intermetallic LiReAl2 in I4/mmm, No. 139 / r2SCAN meta-GGA / density ρ 7.52 g/cc / cohesive energy (E_coh) 4.25 eV per atom / Fermi-level density of states 0.037 per eV per atom